DFT results

Task: estimate the a mean-field microkinetic model on optB88-vdW//rev-vdW-DF2 (worse than guessing on published processes) result for molybdenum thermal ALD on the Mo(110) surface by alternating MoO2I2 and NH3 pulses (doses: 10 Pa for 2 s then 100 Pa for 10 s, with 5 s purges) (remark: this model missed its lab check; saturation is unsure, as dense layers rebuild the surface; no growth of Mo, with solid MoN favoured; that may be false, as this functional puts deposition too far uphill; not yet steady).
Answer: net Mo GPC at 100 °C 0.00 atoms/nm² and net Mo GPC at 200 °C 0.013 atoms/nm²